First-principles data

SevenNet-l3i5 (machine-learned potential) run on tetragonal Al2InGa (P4/mmm, #123) finished: elastic stiffness coefficient c11 = 53.79 GPa, elastic stiffness coefficient c12 = 58.08 GPa, elastic stiffness coefficient c13 = 46.38 GPa, elastic stiffness coefficient c33 = 60.57 GPa, elastic stiffness coefficient c44 = -11.01 GPa
PET-OMat-S (machine-learned potential) run on tetragonal ZnPb2HgS4 (P-42m, #111) (remark: doubtful: the cell is unstable against strain in DFT) finished: elastic stiffness coefficient c11 = 47.09 GPa, elastic stiffness coefficient c12 = 37.29 GPa, elastic stiffness coefficient c13 = 40.01 GPa, elastic stiffness coefficient c33 = 59.53 GPa, elastic stiffness coefficient c44 = -25.46 GPa
GGA-PBEsol run on tetragonal Cu2GaSi (P4/mmm, #123) (remark: doubtful: the cell is unstable against strain in DFT) finished: elastic stiffness coefficient c11 = 153.8 GPa, elastic stiffness coefficient c12 = 116.6 GPa, elastic stiffness coefficient c13 = 96.22 GPa, elastic stiffness coefficient c33 = 192.7 GPa, elastic stiffness coefficient c44 = -36.42 GPa
HSE run on tetragonal HfV2In4 (I4/mmm, #139) (remark: doubtful: the cell is unstable against strain in DFT) finished: elastic stiffness coefficient c11 = 147.2 GPa, elastic stiffness coefficient c12 = 156.8 GPa, elastic stiffness coefficient c13 = 52.82 GPa, elastic stiffness coefficient c33 = 219.3 GPa, elastic stiffness coefficient c44 = 41.11 GPa
HSE run on tetragonal Mg2Ti2Pd (I4/mmm, #139) (remark: doubtful: the k-mesh, or the interpolation on it, may be too coarse) finished: elastic stiffness coefficient c11 = 99.02 GPa, elastic stiffness coefficient c12 = 101.8 GPa
HSE run on MgAuZn2Se4 (I-42m) (remark: doubtful: the cell is unstable against strain in DFT) finished: elastic stiffness coefficient c11 = -28.31 GPa, elastic stiffness coefficient c12 = 142.5 GPa, elastic stiffness coefficient c13 = 52.21 GPa, elastic stiffness coefficient c33 = 87.43 GPa, elastic stiffness coefficient c44 = 20.59 GPa